DFT results

indium(III) selenide (space group R3̄c, no. 167) was studied in r2SCAN+rVV10 (remark: may be too low, without LO-TO splitting), where its phonon cut-off frequency ν_max equals 216 cm^-1.